First-principles data

compound & space group & theory & remark & ratio of bulk to shear moduli (K/G) & v_l [km s⁻¹] & shear wave velocity [km s⁻¹] & average elastic wave velocity v_m [km s⁻¹] & Debye characteristic temperature [K] & κ_min [W/m·K] \\
\hline
Zr3Ni2IrAl3 & P-62m & DFT (r2SCAN) & metallic, and in good metals electrons carry most of the heat & 2.78 & 5.54 & 2.73 & 3.07 & 359 & 0.95 \\